First-principles data

Within r2SCAN ΔSCF on r2SCAN+rVV10 geometries, a surface Hf atom (bonded to 3 O and 3 F, and to As of the adsorbate; 2.7 Å below the adsorbate-free surface's top heavy atom) beside intact adsorbed AsH3 on amorphous HfO2 with 6.7 F atoms/nm² (coverage 0.84 per nm²) (remark: its lab check passed, but had no case like this; one small patch, and a learned potential made the glass; the surface is metastable, as it has a lower form; a bond of the surface opens; less sure for a transition metal in a compound) is found to have a Hf 4f7/2 binding energy shift relative to the substrate peak of 0.61 eV, a Hf 4f7/2 XPS shift due to initial-state effects, measured from the substrate's own peak of 0.52 eV and a ΔBE_final(Hf 4f7/2) vs. substrate peak of 0.09 eV.

Within HSE, O on the F site in cubic calcium fluoride CaF2 (Fm-3m, #225) (net spin 1 μB at charge 0 and 0 μB at charge -1) (remark: from an extrapolated curve; such values missed their lab check) is found to have a Franck–Condon energy EFC in final charge state 0, from the ground-state geometry of initial charge state -1 of 1.95 eV and a Huang-Rhys parameter for charge state 0, from the relaxed geometry of charge state -1 of 50.

an O vacancy with added 2 F near the interface of HfO2/SiO2 on Si(001) (model 2) (0.0 Å into the Si from interface 1, the upper (001) face of Si against SiO2) was studied in HISS (remark: one site in one model; shallow levels aren't counted), where its charge state of lowest formation energy over the whole Si band gap equals 0.00 e.

CH3OH* decomposition to CH3O* and H* on the (211) face of rhodium carrying 1.7 acetylacetonate groups per square nanometer (1.78 nm² cell, acac: acetylacetonate) was studied in optB88-vdW//rev-vdW-DF2 (remark: not checked against measurements), where its reaction energy for separately adsorbed reactants and products equals -0.28 eV.

a regular N atom (as a self-trapping site) near the interface of SiO2 on Si3N4 (6.2 Å into the amorphous Si3N4 from interface 2, at a site bonded to 3 Si, Fermi level at the VBM of amorphous Si3N4) was studied in HISS (remark: one site in one model; not checked against measurements), where its formation energy referenced to the neutral as-built site, charge state 0 equals 0.00 eV.

Substitutional Mn in diamond (C) (charge 0, spin 1/2, about D2d symmetry) was studied in HSE, where its net spin magnetization summed over all C sites equals -0.08 electrons and its net spin magnetization summed over all Mn sites equals 1.08 electrons.

Within r2SCAN ΔSCF on r2SCAN+rVV10 geometries, an F atom (in F5W; bonded to W; F-W 1.87 Å) of the adsorbed product of the step O-H* + WF6 → O-WF5* + HF on GaAs(110) with one OH on each surface Ga atom and one H on each surface As atom (coverage 0.74 per nm²) (remark: not checked against measurements; the surface is metastable, as it has a lower form; the product may have lower forms; less sure, as electrons probably drifted into a level that the hole pulls down) is found to have a F 1s binding energy shift relative to F bonded to W in gas-phase WF6 of -3.68 eV and a final-state relaxation contribution to the F 1s chemical shift from fluorine bonded to tungsten in the free WF6 molecule of -1.60 eV.

Substitutional Y (Au site) at the 1/2⟨110⟩ dislocation of 60° character in cubic Au (Fm-3m, #225) (Burgers vector 1/2⟨110⟩, line along ⟨110⟩, glide plane (111), one defect per 8.7 Å of line) was studied in RPBE on PBEsol geometries (remark: the same calculation in r2SCAN missed its lab check in other metals), where its binding energy to the dislocation (positive = attractive) equals 0.23 eV.

Within r²SCAN, a freestanding 1.19 nm (111) film of cubic Ag (Fm-3m, #225) (5 atomic layers, with 6.9 O atoms/nm² adsorbed in an ordered layer on the top face, 300 K, current along [10-1], by projection on atomic spheres) (remark: magnetic here, unlike the bulk, perhaps spuriously) is found to have a fraction of the ballistic conductance carried by the adsorbed O atoms of 8.2 %, a fraction of the ballistic conductance carried by layer 1 from the top of 12.5 %, a fraction of the ballistic conductance carried by layer 2 from the top of 18.5 %, a fraction of the ballistic conductance carried by layer 3 from the top of 20.7 %, a fraction of the ballistic conductance carried by layer 4 from the top of 21.0 % and a fraction of the ballistic conductance carried by layer 5 from the top of 19.1 %.

Within r2SCAN+rVV10//rev-vdW-DF2, the reaction CH2C(O)CHCC* → CH2CCHCC* + O* on Al-terminated NiAl(100) (remark: not checked against measurements) is found to have a reaction energy for separately adsorbed reactants and products of -0.13 eV.

a free-standing (0001) film of 6 cation layers cut from hexagonal (P-3m1) La2O3 (indexed on a 3.9 × 3.9 × 6.1 Å cell, 2×2 cell, bare, doped with 1 Hf for La and 1 N for O per 53 Å² cell, dopants in the outermost cation layer) was studied in PBEsol on r2SCAN+rVV10 geometries (remark: not checked against measurements; includes a lasting rearrangement of the host), where its solution energy (taking up monoclinic HfO2 and NH3 and giving off hexagonal La2O3 and H2O) equals 2.566 eV per Hf and its doping-induced change in the vacuum level difference (dopant-side surface minus opposite surface) equals -0.42 eV.

A Zn atom (bonded to 5 O; 3.58 Å from the defect) at interstitial H (charge -1; as H on metal; nearest metals Zn at 1.6 Å, Zn at 1.6 Å, Ga at 3.0 Å, Zn at 3.5 Å and Zn at 3.6 Å) in a-GaZnO (Ga:Zn = 1:2) was studied in LAK on r2SCAN geometries (remark: such values missed their lab check; a learned potential made the glass; usually not the lowest form at this charge; includes a lasting rearrangement of the glass), where its ⁶⁷Zn quadrupole coupling constant (C_Q) equals -14.6 MHz.

A C atom (bonded to O and 2 Co, and to N of the surface) of intact adsorbed dicobalt hexacarbonyl tert-butylacetylene on clean (0001) surface of β-Si3N4 (coverage 0.67 per nm²) was studied in r2SCAN on r2SCAN+rVV10 geometries (remark: the surface is metastable, as it has a lower form; partly dissociated, with a bond stretched by over 18%; at best metastable, as a reacted form is lower; a bond of the surface opens), where its C Bader charge (ground state) equals 0.94 e.

Within rev-vdW-DF2, an ordered monolayer of the thiol C10H5F17S (R-SH → RS* + ½ H2, R = 1H,1H,2H,2H-perfluorodecyl) on bare Al(111) surface (3.63 molecules per nm², 1 per cell) (remark: this kind of calculation missed its lab check) is found to have a monolayer thickness (top atom of the uncoated surface to top atom of the molecules, excluding H) of 14.2 Å.

Within HSE, Au on Si's site in zinc-blende SiGe (F-43m) (an ordered alloy, charge 0, spin 1/2, about Cs symmetry, nucleus: Si with 4 Ge at 2.39 to 2.40 Å, 4.64 Å from the atom with the most spin, mean of 2 alike) (remark: not the lowest state that a search found; the ground state is unsure; sensitive to the k-mesh; rough, as it's sensitive to the k-mesh; the isotropic part lacks core polarization) is found to have a ²⁹Si isotropic hyperfine coupling constant of -13.8 MHz and an axial spin-dipolar term b of the ²⁹Si A-tensor (A∥ = a_iso + 2b) of -3.12 MHz.

Within DD-r2SCAN, interstitial H paired with a Ga vacancy in beta-Ga2O3 (on the Ga site with 4 O neighbours at a mean 1.84 Å, net spin 2 μB at charge 0 and 1 μB at charge -1, in a metastable form at charge 0) (remark: one charge is never the lowest (negative U); the spin is unsure; such values missed their lab check) is found to have a vertical transition energy for radiative electron capture, initial charge state 0 of 2.18 eV and an optical ionization energy (vertical) for electron detrapping from charge -1 of 5.00 eV.